Simulation summary

GLLB-SC run on rhombohedral Pb2CaB6O12 (#148) finished: hole conductivity effective mass (directional harmonic mean) = 1.873 m_e
LDA run on Na2ScPSe2S2 (P2/m) finished: hole conductivity effective mass (directional harmonic mean) = 0.322 m_e
PBEsol run on rhombohedral BaPbSeTe (#160) finished: hole conductivity effective mass (directional harmonic mean) = 0.429 m_e
PBEsol run on Ba2AgCuTe2F2 (P-4m2) finished: hole conductivity effective mass (directional harmonic mean) = 0.466 m_e
r2SCAN run on Zn8SeTe7 (Pmm2) finished: hole conductivity effective mass (directional harmonic mean) = 0.271 m_e
r2SCAN run on Ga4Se3S (P63mc), +2.4% uniaxial strain along [1-100], other dimensions held finished: hole conductivity effective mass (directional harmonic mean) = 0.357 m_e
PBEsol run on tetragonal Ca3In2O5Se (#123) (remark: doubtful) finished: hole conductivity effective mass (directional harmonic mean) = 0.898 m_e
LDA run on triclinic C9H9ClN2O2 (#2), (001) plane strained biaxially by +2.4%, remaining dimensions unchanged finished: hole conductivity effective mass (directional harmonic mean) = 2.664 m_e
PBEsol run on monoclinic Y2ZnHfO6 (#12) finished: hole conductivity effective mass (directional harmonic mean) = 0.831 m_e
rVV10 run on triclinic C10H7F2N3O (#2), at 1 GPa (remark: doubtful) finished: hole conductivity effective mass (directional harmonic mean) = 1.988 m_e
LDA run on triclinic AlGa3TeSeS2 (#1), P1-type order, 50% pairs of dissimilar atoms (remark: doubtful) finished: hole conductivity effective mass (directional harmonic mean) = 0.355 m_e
LAK run on monoclinic CdN4H8Cl2 (#12) (remark: doubtful) finished: hole conductivity effective mass (directional harmonic mean) = 1.878 m_e
HSE06 run on monoclinic CuAgAsO3 (#7) (remark: doubtful) finished: hole conductivity effective mass (directional harmonic mean) = 2.546 m_e
PBEsol run on MgBeZn2Te4 (P3m1) finished: hole conductivity effective mass (directional harmonic mean) = 0.319 m_e, arithmetic mean of the Voigt and Reuss shear moduli = 20.80 GPa, modulus of elasticity (Hill average) = 54.46 GPa, elastic tensor component C11 = 76.77 GPa, elastic tensor component C12 = 33.52 GPa
TASK run on monoclinic ordered Sr0.5Ca0.5O2 (#12) (remark: doubtful) finished: hole conductivity effective mass (directional harmonic mean) = 1.543 m_e
PBEsol run on Mg2Hg2BeZn3S8 (Pm) finished: hole conductivity effective mass (directional harmonic mean) = 0.490 m_e, median optical transition energy = 5.792 eV
PBEsol run on hexagonal SrPtO3 (#182), in the unit cell of CaPtO3 finished: hole conductivity effective mass (directional harmonic mean) = 1.856 m_e
GLLB-SC run on Ga2SeS, sheet finished: hole conductivity effective mass (directional harmonic mean) = 3.103 m_e
PBEsol run on rhombohedral ZnSc4As4S (#160), -1% uniaxial strain parallel to [11-20] finished: hole conductivity effective mass (directional harmonic mean) = 1.840 m_e, energy relative to the unstrained structure = 0.260 meV/atom, applied uniaxial stress (σ > 0 for tension) = -0.302 GPa
rev-vdW-DF2 run on tetragonal Mg2Sn5ZnO8 (#99) (remark: doubtful) finished: hole conductivity effective mass (directional harmonic mean) = 0.886 m_e
LDA run on monoclinic C2H6Zn (#14) (remark: doubtful) finished: hole conductivity effective mass (directional harmonic mean) = 2.034 m_e
LDA run on tetragonal SrCuSeF (#129), in the unit cell of SrCuSF (remark: doubtful) finished: hole conductivity effective mass (directional harmonic mean) = 0.573 m_e
rVV10 run on monoclinic C5F3BrOS (#14) (remark: doubtful: it relaxed to a cell whose proportions differ from the given one's by over 8%) finished: hole conductivity effective mass (directional harmonic mean) = 3.334 m_e, arithmetic mean of the Voigt and Reuss shear moduli = 3.79 GPa, modulus of elasticity (Hill average) = 10.28 GPa, ν_H = 0.357
PBEsol run on rhombohedral Na2ScInCl6 (#146), R3-type order, 50% pairs of dissimilar atoms finished: hole conductivity effective mass (directional harmonic mean) = 3.273 m_e, relative energy taking the R3 atomic ordering with 100% unlike-species pairs as zero = -8.362 meV/atom
vdW-DF2 run on monoclinic Y2CBrCl (#8), ordered Cm structure (remark: doubtful) finished: hole conductivity effective mass (directional harmonic mean) = 0.916 m_e
PBEsol run on rhombohedral LaSn2BiO6 (#148) finished: hole conductivity effective mass (directional harmonic mean) = 1.831 m_e
r2SCAN+rVV10 run on monoclinic aluminum niobate (#12) (remark: doubtful) finished: hole conductivity effective mass (directional harmonic mean) = 2.922 m_e
MS2 run on In2CN2O2 (P63/mmc) (remark: doubtful) finished: hole conductivity effective mass (directional harmonic mean) = 1.340 m_e
mBJ run on MgWN2 (P63/mmc), +2% biaxial strain in the (0001) plane, other dimensions held finished: hole conductivity effective mass (directional harmonic mean) = 0.404 m_e
r2SCAN run on tetragonal SnPtS4 (#115) finished: hole conductivity effective mass (directional harmonic mean) = 0.984 m_e, configurational energy (Imma ordering taken as zero) = -4.379 meV/atom
HSE06+D3 run on C4H9NO3 (P212121) (remark: doubtful) finished: hole conductivity effective mass (directional harmonic mean) = 2.221 m_e
optB88-vdW run on orthorhombic YInPb2O7 (#74) finished: hole conductivity effective mass (directional harmonic mean) = 0.992 m_e